SiH2Cl adsorbed on Si-terminated C49-TiSi2(021) (axes a < c < b) by optB88-vdW//rev-vdW-DF2 (remark: the same calculation in rev-vdW-DF2 missed its lab check) -> formation energy taking SiH4(g), HCl(g) and H2(g) as reference states -1.73 eV
H diffusion along the (10-11)[1-210] symmetric tilt grain boundary in hcp Ru by PBEsol (remark: the same calculation in r2SCAN missed its lab check) -> hydrogen interstitial migration energy in the [1-210] direction 0.43 eV, hydrogen interstitial migration energy in the [10-1-2] direction 0.74 eV
4H-SiC, manganese substitutional on silicon (Mn_{Si}), 4H polytype, charge -1, spin 2, on the quasi-cubic site of Si, about Cs symmetry, nucleus: C with 3 Si at 1.83 to 1.87 Å and 1 Mn at 2.01 Å, 2.01 Å from the atom with the most spin by HSE06 -> A(¹³C) principal value (smallest in magnitude) -8.33 MHz, intermediate-magnitude principal value of the ¹³C hyperfine tensor -9.59 MHz, ¹³C hyperfine principal value Azz (largest in magnitude) -13.4 MHz, core-polarization contribution to the ¹³C isotropic hyperfine coupling constant 1.96 MHz
In-Ga-Zn oxide (amorphous, 3:1:1 metal atomic ratio), Zn atom (bonded to 4 O; 2.57 Å from the defect) at an O vacancy holding one H (charge +1; as H on metal; the missing O was bonded to 2 In, 1 Ga and 1 Zn; nearest metals Ga at 1.9 Å, In at 2.4 Å, In at 2.5 Å, Zn at 2.6 Å and In at 3.4 Å) by r2SCAN (remark: such values missed their lab check; a learned potential made the glass) -> nuclear quadrupole coupling constant C_Q of ⁶⁷Zn -29.1 MHz, asymmetry parameter of the nuclear quadrupole interaction 0.69
anatase TiO2 with 1 Ga for Ti and 1 interstitial Li in 8 formula units, lowest arrangement found, stress-free by LDA (remark: the same calculation in r2SCAN+rVV10 missed its lab check; these methods wrongly put other TiO2 phases below rutile) -> energy relative to rutile -56.8 meV per formula unit
a-InZnO (In:Zn = 2:1), O atom (bonded to 2 In and 1 Zn; 3.78 Å from the defect) at an O vacancy (charge 0; the missing O was bonded to 3 In; nearest metals In at 1.6 Å, In at 2.0 Å, In at 2.3 Å, In at 3.6 Å and In at 3.6 Å) by r2SCAN (remark: such values missed their lab check; a learned potential made the glass; it may ionize in a larger cell) -> ¹⁷O C_Q 5.05 MHz, asymmetry parameter of the nuclear quadrupole interaction 0.48
monoclinic As2Te3, hafnium substitutional on arsenic (Hf_{As}), 4i Wyckoff site, 6 Te neighbours, mean distance 2.87 Å, most favourable growth conditions, Δμ_Hf = -2.98 eV and Δμ_As = 0 eV relative to the elemental phases by r2SCAN+rVV10 with HSE06 band edges (remark: not converged with the cell's size; not checked against measurements) -> formation energy (charge -1, Fermi level at VBM) 1.73 eV
CsHg in P-1, relaxed using the r2SCAN functional, a the shortest axis and c the longest by LAK + Boltzmann transport with a constant mean free path (remark: not checked against measurements) -> orbital contribution to the transverse MR ratio (3-axis avg., B·λ = 100 T·nm) 2.7 %, orbital contribution to the transverse MR ratio (3-axis avg., B·λ = 1000 T·nm) 60 %, orbital LMR at B × MFP = 100 T nm (mean of three axes) 1.5 %, orbital LMR at B × MFP = 1000 T nm (mean of three axes) 27 %
aqueous cleavage of the Ti-O bond of Ti(OH)3-OSi(OH)3 (a cluster model of a silicate of Ti) by acid hydrolysis with H3O⁺, 3 extra explicit H2O, [etchant] = 1 M, hydrolysis pathway by ωB97M-V/SMD//B3LYP-D4 (remark: this method missed its lab check; includes the metal's uptake of water; the metal may hold too few waters; forms with a further bridge, which can be much lower, were left out) -> Gibbs energy change ΔG for forming the prereaction complex from the separated reactants at 25 °C 0.1 kJ/mol, ΔG‡ (Ti–O cleavage, 25 °C, vs. separated reactants) 32.3 kJ/mol, relative free energy of the product complex (PC) at 25 °C, with the sum of the isolated reactants set to zero 25.9 kJ/mol
hydroxylated (101) face of α-cristobalite SiO2 with 4.9 OH nm⁻² present as single silanols, band of the O-H stretch of weakly hydrogen-bonded OH bonded to Si (one mode per cell) at the reacting site before the step O-H* + RuCp2 → O-Ru(C5H5)* + CpH, cell area 1.6 nm² by rev-vdW-DF2 -> mean bond distance of the stretching bonds 0.981 Å
the Σ19 (331)[1-10] symmetric tilt grain boundary in bcc W by r2SCAN -> minimum W-W distance 2.44 Å
gaseous AsH2Me by PBE0-D3(BJ) -> magnitude of the dipole moment 0.90 D, ε_HOMO -7.29 eV, theoretical HOMO-LUMO energy gap 6.93 eV, vibrational zero-point energy 137.3 kJ/mol, molar entropy under standard conditions of pressure, 298 K 272 J/(mol K), harmonic IR peak position of the most intense band 2191 cm-1
Ta2C in P-3m1, cobalt substitutional on tantalum (Co_{Ta}) by r2SCAN (remark: not checked against measurements) -> solution energy of Co relative to bulk Co and bulk Ta 2.89 eV
ScSi(010) slab with one Ti atom substituted at the Si site 5.4 Å below its Sc-terminated surface, axes c < a < b by r2SCAN+rVV10 on rescaled rev-vdW-DF2 geometries (remark: the same calculation in rev-vdW-DF2 missed its lab check on pure metals; run without spin, though it may be magnetic) -> Ti-for-Si substitution energy vs. solid titanium and silicon 3.32 eV
In-Ga-Zn oxide (amorphous, 1:1:4 metal atomic ratio), Zn atom (bonded to 4 O; 3.82 Å from the defect) at an O vacancy (charge 0; the missing O was bonded to 4 Zn; nearest metals Zn at 1.5 Å, Zn at 1.8 Å, Zn at 1.9 Å, Zn at 3.2 Å and Zn at 3.3 Å) by HSE06 on r2SCAN geometries (remark: such values missed their lab check; a learned potential made the glass) -> nuclear quadrupole coupling constant C_Q of ⁶⁷Zn 23.1 MHz
bilayer of MoSSe (S-Mo-Se from the bottom) midway between AbA BaB and AbA CbC stacking, stacking listed bottom to top, anions in uppercase by rev-vdW-DF2 (remark: not checked against measurements; sensitive to the choice of valence shells) -> relative energy with respect to AbA BaB stacking 23.09 meV per unit cell, vertical distance between the nearest atomic planes of adjacent layers 3.230 Å
the reaction CH3N(CH)NH2* → CH3NCH* + NH2* on Rh(111) by RPBE//rev-vdW-DF2 (remark: not checked against measurements) -> ΔEr (each adsorbed species calculated separately) -1.35 eV
polar orthorhombic (Pca21) Hf0.25Zr0.75O2 with Ce on 3.12% of the cation sites, stress-free, one quasi-random Zr24Hf7CeO64 cell by PBEsol (remark: not checked against measurements) -> theoretical bandgap energy (counting any defect levels) 2.12 eV
polar orthorhombic (Pca21) HfO2, (011) film at +2% biaxial strain by r2SCAN+rVV10 -> cell volume normalised by the number of cation sites 33.91 Å^3, mean displacement of the anions along the polar axis from the cubic fluorite positions 0.268 Å, average in-plane stress (positive = tensile, negative = compressive) 7.2 GPa
[Co(N2H4)(H2O)5]²⁺ dissolved in water, octahedral, quartet, ligand bound by 1 amine N; ligand, in any protonation state: hydrazine by B3LYP-D4/C-PCM with no outer waters -> largest harmonic vibrational wave number ν̃ 3827 cm-1
clean TiN(100) surface, reaction [C2H6N]* + Ru(chd)(CO)3 → [C2H6N]Ru(chd)(CO)2* + CO (Ru(chd)(CO)3 = tricarbonyl(1,3-cyclohexadiene)ruthenium) at a full inhibitor layer of bis(dimethylamino)dimethylsilane (bound by SiMe2(NMe2)2 → SiC4H12N* + C2H6N*; 1.1 per nm²), surface cell area 1.78 nm², p = 10 Pa by transition-state theory on optB88-vdW//r2SCAN+rVV10 (remark: not checked against measurements; a spectator ligand has slipped on or left its metal; from a constrained structure, not a true saddle; its electronic state is in doubt; the true top may be higher; with estimated vibrations) -> log10(net TOF / s⁻¹) at 150 °C, without competing reactions -18.8, log10(net TOF / s⁻¹) at 250 °C, without competing reactions -15.8, log10(net TOF / s⁻¹) at 350 °C, without competing reactions -13.7
gaseous NbCp(CO)4, at 10 Pa with 100 Pa N2 as the bath gas by unimolecular rate theory on ωB97M-V//PBE0-D3(BJ) (remark: this method missed its lab check on main-group rates; the fastest channel needs a change of spin, so may be far slower; unsure, as CCSD(T) disagrees; a ground state's spin is unsure) -> log10 of an upper bound on the summed rates of all one-step unimolecular decomposition channels in s⁻¹ at 100 °C -2.0, log10 of an upper bound on the summed rates of all one-step unimolecular decomposition channels in s⁻¹ at 200 °C 2.6, log10 of an upper bound on the summed rates of all one-step unimolecular decomposition channels in s⁻¹ at 300 °C 5.0, log10 of an upper bound on the summed rates of all one-step unimolecular decomposition channels in s⁻¹ at 400 °C 6.0, lower bound on the temperature at which the total one-step unimolecular decomposition rate reaches 0.01 s⁻¹ 100 °C
low-density amorphous structure of InGaZnO4 at 5.53 grams per cubic centimetre, Ga atom (bonded to 4 O; 3.44 Å from the defect) at an O vacancy holding two H (charge 0; as two H on metals; the missing O was bonded to 2 In and 2 Zn; nearest metals In at 2.0 Å, Zn at 2.2 Å, In at 2.3 Å, Zn at 2.5 Å and Zn at 3.5 Å) by r2SCAN (remark: such values missed their lab check; a learned potential made the glass; the sign means little, as η is near 1) -> ⁷¹Ga C_Q 17.5 MHz, asymmetry parameter of the nuclear quadrupole interaction 0.95
In-Ga-Zn oxide (amorphous, 2:2:1 metal atomic ratio), 10 non-hydroxyl O atoms (those within 4 Å of the defect) at interstitial H (charge -1; as a hydroxyl; nearest metals Ga at 2.5 Å, In at 2.7 Å, Ga at 3.2 Å, In at 3.2 Å and Ga at 3.5 Å) by r2SCAN (remark: not checked against measurements; a learned potential made the glass; it may ionize in a larger cell; metals trap two of the electrons, and in HSE06 such forms are almost never as stable as charge +1; includes a lasting rearrangement of the glass; without the cell's charged background, about 0.2 eV higher per unit of positive charge) -> average defect-induced change in the initial-state O 1s binding energy of the same atoms -0.17 eV
clean Cu(111) surface, MoCl5 adsorbed on a full inhibitor layer of ethanol (bound by EtOH → C2H5O* + ½ H2; 4.7 per nm²), less one molecule per cell,, surface cell area 1.48 nm², p = 10 Pa by transition-state theory on r2SCAN+rVV10 (remark: not checked against measurements; the inhibitors move aside, over an unknown barrier; with estimated vibrations) -> log₁₀ of the equilibrium fractional surface coverage of the undissociated molecule at 400 °C, reactions excluded 0.0
Mo(N(CH3)2)4 adsorbed on Mo(110) precovered with 11.4 Si per nm², surface cell area 1.75 nm² by RPBE//rev-vdW-DF2 (remark: the same calculation in rev-vdW-DF2 missed its lab check on clean surfaces; includes a transfer of charge that depends on the cell, and is probably overstated; an adsorbed state may be short-lived; it binds differently on the clean surface) -> ΔΔE_ads vs. clean surface (positive = weaker binding) 0.21 eV
amorphous AlN with one added Na atom, charge: +1, configurational average over supercells by r2SCAN (remark: a learned potential made the glass) -> QTAIM charge of Na at the transition state of migration 0.79 e, total spin magnetic moment at the top of the migration barrier 0 μ_B, closest-atom distance from Na in the transition-state configuration for migration 2.08 Å, distortion energy of the amorphous matrix at the saddle point for migration 2.33 eV
the aqueous oxidation of the Si-As bond of SiH2(OH)-AsH2 (a cluster model of arsenic-doped silicon) by H2O2, 3 further explicit waters, etchant at 1 mol/L, an alternative to the lowest path found, multistep oxidation by r2SCAN-D4/SMD//B3LYP-D4 (remark: this method missed its lab check) -> overall free-energy barrier ΔG‡ (25 °C, largest climb from the reactants or any earlier minimum) 65.4 kJ/mol
amorphous In-Ga-Zn oxide (In:Ga:Zn = 1:3:6), O atom (bonded to 1 Ga and 3 Zn; 3.28 Å from the defect) at interstitial H (charge -1; as a hydroxyl; nearest metals Ga at 2.3 Å, Zn at 2.4 Å, Zn at 2.7 Å, Zn at 2.8 Å and In at 3.0 Å) by LAK on r2SCAN geometries (remark: such values missed their lab check; a learned potential made the glass; metals trap two of the electrons, and in HSE06 such forms are almost never as stable as charge +1) -> ¹⁷O C_Q -1.42 MHz
gaseous GeH2(iBu), name: dihydrido(isobutyl)germanium by binary-encounter-Bethe (BEB) theory on Hartree-Fock orbitals with an ωB97M-V threshold (remark: not checked against measurements) -> total electron impact ionisation cross-section at 8 eV 0.0363 Å², total electron impact ionisation cross-section at 10 eV 0.411 Å², total electron impact ionisation cross-section at 12 eV 0.828 Å², total electron impact ionisation cross-section at 15 eV 2.31 Å², total electron impact ionisation cross-section at 20 eV 5.70 Å², total electron impact ionisation cross-section at 30 eV 10.6 Å²
gaseous TeCl(NMe2), name: chloro(dimethylamido)tellurium by ωB97M-V//ωB97X-D3(BJ) -> change in cation energy upon geometry optimization from the neutral structure -0.44 eV, energy of the relaxed anion relative to the anion at the neutral geometry -1.20 eV
fragmentation of a free MoCl molecule into atomic molybdenum and the Cl⁻ anion upon electron capture by B2GP-PLYP-D3(BJ)//ωB97X-D3(BJ) (remark: not checked against measurements) -> thermodynamic threshold energy at 0 K 0.33 eV